Simulation summary

Calculations on Zn_Cu in Cu2BaO2 (I41/amd, tetragonal) (1/12 substitution) with DD-PBE0 (remark: doubtful: the moment doesn't fit the electron count, so bands are partly filled on this k-mesh) yield a computed maximum gap around the Fermi energy of 2.091 eV, a computed electronic gap between occupied and empty levels of 0.000 eV, a net spin magnetization integrated over the cell of 0.750 Bohr magnetons and a largest atomic spin magnetic moment of 0.081 Bohr magnetons. With PBEsol, we obtain for the (110) surface of VCo4Al5 (P4/mmm) (7.9 Å film) a computed bandgap of 0.0 eV. With HSE06, we obtain for Ge substituting for In in Pd3In (Pm-3m) (1 in 8) a N(E) within ~0.4 eV of E_F of 0.523 states/eV per atom. With DD-r2SCANH, we obtain for W_Mo (site 2 of 2) in MoBa3O6 (R-3, rhombohedral) (1/4 substitution) a computed maximum gap around the Fermi energy of 4.765 eV and a computed electronic gap between occupied and empty levels of 4.765 eV.